DFT results

| crystal | case | functional | remark | +1/0 trap level above the Si0.75Ge0.25 valence band edge [eV] | 0/-1 trap level above the Si0.75Ge0.25 valence band edge [eV] |
|---|---|---|---|---|---|
| interstitial H near the interface of nitrided SiO2 on Si0.75Ge0.25(110) strained to Si | 9.5 Å deep in Si0.75Ge0.25 from interface 1, bonded to 2 Si in the +1 charge state and to 1 Si in the -1 state | r²SCAN | one site in one model; a metastable level in HSE06; the same calculation in HSE06 missed its lab check | 0.43 | 0.17 |